Calculated properties

r²SCAN gives an O atom (bonded to 1 In and 2 Zn; 3.81 Å from the defect) at interstitial H (charge +1; as a hydroxyl; nearest metals Ga at 2.4 Å, In at 2.6 Å, Zn at 2.9 Å, In at 3.1 Å and In at 3.2 Å) in amorphous InGaZnO_x (In/Ga/Zn molar ratio 5/1/6) (remark: not checked against measurements; a learned potential made the glass; without the cell's charged background, about 0.2 eV higher per unit of positive charge; with the core hole its sign may differ) an initial-state O 1s core-level shift (CLS) from the mean O binding energy in the defect-free film of -0.12 eV and an initial-state oxygen 1s core-electron binding energy minus that of the same atom without the defect of 0.01 eV.

r²SCAN gives an O atom (bonded to 4 In; 3.83 Å from the defect) at interstitial H (charge +1; as a hydroxyl; nearest metals In at 2.4 Å, In at 2.7 Å, In at 2.8 Å, In at 2.9 Å and In at 3.7 Å) in amorphous In2O3 (remark: not checked against measurements; a learned potential made the glass; without the cell's charged background, about 0.2 eV higher per unit of positive charge; with the core hole its sign may differ) an initial-state O 1s core-level shift (CLS) from the mean O binding energy in the defect-free film of 0.46 eV and an initial-state oxygen 1s core-electron binding energy minus that of the same atom without the defect of 0.06 eV.